1. ThRu3B2 (space group P6/mmm): r2SCAN shear modulus 110 GPa, Young's modulus 286 GPa, Poisson ratio 0.30, density 11.4 g/cm³, hydrostatic bulk modulus 242 GPa, universal anisotropy index 0.20
2. In3Se4 (space group P-43m): r²SCAN+rVV10 shear modulus 3.1 GPa, Young's modulus 9.0 GPa, Poisson ratio 0.45, density 5.15 g/cm³, hydrostatic bulk modulus 29.9 GPa, universal anisotropy index 1.2
3. Y4Bi3P (space group Cmmm): r²SCAN+rVV10 shear modulus 41.5 GPa, Young's modulus 103 GPa, Poisson ratio 0.24, density 7.28 g/cm³, hydrostatic bulk modulus 66.6 GPa, universal anisotropy index 0.93
4. ZrCoCu2 (space group I4/mmm): r2SCAN shear modulus 50.0 GPa, Young's modulus 136 GPa, Poisson ratio 0.36, density 8.56 g/cm³, hydrostatic bulk modulus 162 GPa, universal anisotropy index 1.1
5. Co2As (space group Amm2): r2SCAN shear modulus 70.5 GPa, Young's modulus 186 GPa, Poisson ratio 0.32, density 8.81 g/cm³, hydrostatic bulk modulus 169 GPa, universal anisotropy index 0.07 [lab value: Co2As (phase not stated): density 8.28 g/cm³]
6. NH4FeBP2O8(OH) (space group P2_1/c): r²SCAN+U shear modulus 28.7 GPa, Young's modulus 71.0 GPa, Poisson ratio 0.24, density 2.60 g/cm³, hydrostatic bulk modulus 34.7 GPa, universal anisotropy index 2.6 [lab value: density 2.628 g/cm³ (monoclinic, calculated from X-ray cell)]
7. AlAsO4 (space group I-4): r2SCAN shear modulus 19.2 GPa, Young's modulus 45.0 GPa, Poisson ratio 0.17, density 2.82 g/cm³, hydrostatic bulk modulus 22.1 GPa, universal anisotropy index 0.82 [lab value: AlAsO4 (trigonal, P3121): density 3.25 g/cm³ (298 K), bulk modulus 36 GPa]
8. MgZrIn (space group P6_3/mmc): r2SCAN shear modulus 60.5 GPa, Young's modulus 146 GPa, Poisson ratio 0.21, density 5.90 g/cm³, hydrostatic bulk modulus 82.5 GPa, universal anisotropy index 0.07
9. In2IrO6 (space group Pnnm): r2SCAN shear modulus 44.7 GPa, Young's modulus 119 GPa, Poisson ratio 0.33, density 7.21 g/cm³, hydrostatic bulk modulus 104 GPa, universal anisotropy index 1.4
10. YSc2Ga4 (space group Immm): r2SCAN shear modulus 56.2 GPa, Young's modulus 137 GPa, Poisson ratio 0.22, density 5.32 g/cm³, hydrostatic bulk modulus 80.5 GPa, universal anisotropy index 0.31
11. YMgPd2As2 (space group P6_3/mmc): r2SCAN shear modulus 31.7 GPa, Young's modulus 86.2 GPa, Poisson ratio 0.36, density 7.22 g/cm³, hydrostatic bulk modulus 95.1 GPa, universal anisotropy index 0.67
12. C5H6O6U (space group P2_1/c): r²SCAN+rVV10 shear modulus 9.9 GPa, Young's modulus 25.6 GPa, Poisson ratio 0.30, density 3.53 g/cm³, hydrostatic bulk modulus 16.1 GPa, universal anisotropy index 5.5
13. SrMgPd2In4 (space group Amm2): r2SCAN shear modulus 28.5 GPa, Young's modulus 74.9 GPa, Poisson ratio 0.31, density 7.21 g/cm³, hydrostatic bulk modulus 66.9 GPa, universal anisotropy index 0.65
14. YRhPtAu (space group Pmmm): r2SCAN shear modulus 68.5 GPa, Young's modulus 180 GPa, Poisson ratio 0.31, density 13.9 g/cm³, hydrostatic bulk modulus 162 GPa, universal anisotropy index 0.31
15. C8H16CuN8Pt (space group P-1): r²SCAN+rVV10 shear modulus 6.7 GPa, Young's modulus 17.2 GPa, Poisson ratio 0.29, density 2.46 g/cm³, hydrostatic bulk modulus 13.2 GPa, universal anisotropy index 2.5
16. Mg4NiCu (space group P4/mcc): r2SCAN shear modulus 30.5 GPa, Young's modulus 78.8 GPa, Poisson ratio 0.29, density 3.50 g/cm³, hydrostatic bulk modulus 63.1 GPa, universal anisotropy index 0.76
17. CrRh4Zn3 (space group P4/mmm): r2SCAN shear modulus 87.8 GPa, Young's modulus 230 GPa, Poisson ratio 0.31, density 10.3 g/cm³, hydrostatic bulk modulus 200 GPa, universal anisotropy index 0.68
18. NiCr2Ti3(PO4)6 (space group P1): r²SCAN+U shear modulus 55.1 GPa, Young's modulus 145 GPa, Poisson ratio 0.31, density 3.30 g/cm³, hydrostatic bulk modulus 127 GPa, universal anisotropy index 0.26
19. Ni3Mn(PO4)4 (space group Pm): r²SCAN+U shear modulus 60.8 GPa, Young's modulus 143 GPa, Poisson ratio 0.18, density 4.00 g/cm³, hydrostatic bulk modulus 73.8 GPa, universal anisotropy index 0.14
20. Ni6ZnIn (space group P4/mmm): r2SCAN shear modulus 74.0 GPa, Young's modulus 195 GPa, Poisson ratio 0.32, density 9.32 g/cm³, hydrostatic bulk modulus 182 GPa, universal anisotropy index 1.6
21. Cu3Bi (space group Pm-3m): r2SCAN shear modulus 26.6 GPa, Young's modulus 73.5 GPa, Poisson ratio 0.38, density 10.6 g/cm³, hydrostatic bulk modulus 103 GPa, universal anisotropy index 0.19
22. TiNbVAl (space group F-43m): r2SCAN shear modulus 67.1 GPa, Young's modulus 172 GPa, Poisson ratio 0.28, density 5.59 g/cm³, hydrostatic bulk modulus 131 GPa, universal anisotropy index 0.87 [lab value: TiNbVAl (bcc, Im-3m): density 5.5 g/cm³]
23. MgPdAu (space group Cmcm): r2SCAN shear modulus 41.9 GPa, Young's modulus 113 GPa, Poisson ratio 0.34, density 11.1 g/cm³, hydrostatic bulk modulus 119 GPa, universal anisotropy index 0.64
24. MgNi4Sn6 (space group I-42m): r2SCAN shear modulus 32.1 GPa, Young's modulus 86.3 GPa, Poisson ratio 0.34, density 7.69 g/cm³, hydrostatic bulk modulus 92.4 GPa, universal anisotropy index 0.37